First-principles data

gas-phase abstraction Al(N(CH3)2)3 + OH → Al(CH3NCH2)(N(CH3)2)2 + H2O by ωB97X-D3(BJ) -> C-H distance (reacting bond in the first reactant) 1.11 Å, C-H Mayer bond order (reacting bond in the first reactant) 0.95, Hirshfeld charge on the Al in the first reactant 0.58 e, Hirshfeld charge on the C at the reaction site in the first reactant -0.07 e
H_i in a melt-quenched a-InGaZnO4 model, dT/dt = -270 K/ps during the quench by DFT-HSE06 (remark: a learned potential made the glass; not checked against measurements; some of its traps are shallow in r2SCAN, and may ionise in a larger cell) -> standard deviation over sites of the energy as a hydroxyl beside two trapped electrons less that as a hydride (charge -1) 0.41 eV
CO adsorbed on Si-terminated tetragonal WSi2(112) by detailed balance with unit sticking on r2SCAN+rVV10//rev-vdW-DF2 (remark: the same calculation in rev-vdW-DF2 missed its lab check on binding energies) -> log10 of the desorption rate constant in s⁻¹ (200 °C) 7.9, log10 of the desorption rate constant in s⁻¹ (300 °C) 9.3, log10 of the desorption rate constant in s⁻¹ (400 °C) 10.2
vacuum-separated ZrO2 (101) slab containing 2 cation planes and constructed from the tetragonal structure (space group P42/nmc), orientation given for a 3.6 × 3.6 × 5.2 Å bulk cell, top and bottom each with 4 × (O exchanged for 2 F) per 45 Å² by LDA on r2SCAN+rVV10 geometries (remark: not checked against measurements) -> energy of the crystal that it was cut from relative to the bulk monoclinic (P21/c) phase 54.7 meV per cation
short-circuited TiN(111)/Hf0.5Zr0.5O2(001)/TiN(111) capacitor with a polar Pca2_1 film and Ti-terminated electrodes, 8 cation layers thick, ordered alloy, rock-salt TiN strained to match the film, abrupt interfaces, single domain, polarization referenced to cubic fluorite, 1/6 extra O per outermost cation at the top interface, polarization pointing away from that interface by r2SCAN+rVV10 (remark: not checked against measurements; the film became distorted at an interface) -> out-of-plane polarization in the film's middle as a share of the bulk's 92 %
in-layer H interstitial defect in free-standing ML 2H-WSe2 by DFT-HSE06 (remark: such sites, shapes and spins missed their lab check) -> net spin moment (charge -1) 2 μB, distance from the H atom to its nearest neighbour, W (charge -1) 1.74 Å, Bader charge of the H atom (charge -1) -0.25 e
Mo(OH)N(ad) → MoON(ad) + H(ad) on β-Mo2N(001) (Mo/N-terminated) by rev-vdW-DF2 (remark: this method puts whole depositions too far uphill) -> reaction energy (each species adsorbed separately) -0.25 eV
silicon (100)-(2×1) with a single hydrogen on each dimer atom, etch step (*Si)2(*SiH)GeF + HF(g) → (*Si)2GeF2 + *SiH2 (HF breaking the Ge-Si dimer bond; Ge in place of the reacting Si atom), cell area 1.18 nm² by r2SCAN+rVV10 (remark: this method missed its lab check on barriers) -> activation barrier (from the adsorbed state) 1.56 eV, transition-state energy (relative to the separated reactants) 1.07 eV, reverse barrier 1.80 eV